Computed values

InAs (110)/HfSe₃ (001) | r2SCAN+rVV10 with HSE06 band edges | valence band offset ΔEv (positive if lower in HfSe₃): 0.660 eV | conduction band offset ΔEc (positive if lower in HfSe₃): 0.125 eV
ZnSiN₂ (010)/SrMg₂N₂ (10-11) | r2SCAN+rVV10 with HSE06 band edges | valence band offset ΔEv (positive if lower in SrMg₂N₂): -0.387 eV | conduction band offset ΔEc (positive if lower in SrMg₂N₂): 1.55 eV
TaBO₄ (110)/Si (100) | r2SCAN+rVV10 with HSE06 band edges | valence band offset ΔEv (positive if lower in Si): -3.91 eV | conduction band offset ΔEc (positive if lower in Si): 0.265 eV
rhombohedral LaAlO₃ (11-20)/BaF₂ (110) | r2SCAN+rVV10 with HSE06 band edges | valence band offset ΔEv (positive if lower in BaF₂): 3.44 eV | conduction band offset ΔEc (positive if lower in BaF₂): -0.155 eV
I-42d CuBS2(110) on P42/mmc PtS(101) | r2SCAN+rVV10 with HSE06 band edges | valence band offset ΔEv (positive if lower in PtS): -0.391 eV | conduction band offset ΔEc (positive if lower in PtS): 0.779 eV
LaOS (110)/CuInSe₂ (103) | r2SCAN+rVV10 with HSE06 band edges | valence band offset ΔEv (positive if lower in CuInSe₂): 0.0424 eV | conduction band offset ΔEc (positive if lower in CuInSe₂): 1.81 eV
R-3m Ba2NF(10-14) on F-43m SiGe(110) | r2SCAN+rVV10 with HSE06 band edges | valence band offset ΔEv (positive if lower in SiGe): -0.601 eV | conduction band offset ΔEc (positive if lower in SiGe): 0.229 eV
F-43m InP(110) on Fm-3m K2Te(110) | r2SCAN+rVV10 with HSE06 band edges | valence band offset ΔEv (positive if lower in K₂Te): 0.823 eV | conduction band offset ΔEc (positive if lower in K₂Te): -0.577 eV
Ag₃AsS₃ (11-20)/cubic C (111) | r2SCAN+rVV10 with HSE06 band edges | valence band offset ΔEv (positive if lower in C): 1.34 eV | conduction band offset ΔEc (positive if lower in C): -2.19 eV
Pbam PbZrO3(100) on Fddd Sc2Te3(001) | r2SCAN+rVV10 with HSE06 band edges | valence band offset ΔEv (positive if lower in Sc₂Te₃): -1.47 eV | conduction band offset ΔEc (positive if lower in Sc₂Te₃): 1.74 eV
monoclinic BiVO₄ (010)/Ba₂ZrS₄ (001) | r2SCAN+rVV10 with HSE06 band edges | valence band offset ΔEv (positive if lower in Ba₂ZrS₄): -1.08 eV | conduction band offset ΔEc (positive if lower in Ba₂ZrS₄): 0.700 eV
Cmc21 Si2N2O(110) on P42/mnm GeO2(100) | r2SCAN+rVV10 with HSE06 band edges | valence band offset ΔEv (positive if lower in GeO₂): 2.02 eV | conduction band offset ΔEc (positive if lower in GeO₂): 4.92 eV
SrV₂O₆ (100)/GaS (0001) | r2SCAN+rVV10 with HSE06 band edges | valence band offset ΔEv (positive if lower in GaS): -3.50 eV | conduction band offset ΔEc (positive if lower in GaS): -1.57 eV
Sb₂Te₃ (0001)/SrGeTeO₆ (11-22) | r2SCAN+rVV10 with HSE06 band edges | valence band offset ΔEv (positive if lower in SrGeTeO₆): 3.25 eV | conduction band offset ΔEc (positive if lower in SrGeTeO₆): -1.79 eV
Ge (110)/ScAl₃N₄ (010) [wurtzite (11-20)] | r2SCAN+rVV10 with HSE06 band edges | valence band offset ΔEv (positive if lower in ScAl₃N₄): 2.94 eV | conduction band offset ΔEc (positive if lower in ScAl₃N₄): -1.43 eV
C2/m As2Te3(001) on I41/a BaWO4(112) | r2SCAN+rVV10 with HSE06 band edges | valence band offset ΔEv (positive if lower in BaWO₄): 3.14 eV | conduction band offset ΔEc (positive if lower in BaWO₄): -2.41 eV